| compound | symmetry | system | theory | cell volume per atom [Å³/atom] |
|---|---|---|---|---|
| ScNiC2 | Amm2 | - | TM | 10.5 |
| zinc-blende beryllium selenide | - | -2.4% biaxial strain in the (111) plane | r2SCAN | 16.6 |
| ScCuCoGa | F-43m | - | SevenNet-0 (machine-learned potential) | 14.1 |
| Hf2AlSi2 | C2/m | - | r2SCAN+SOC | 16.6 |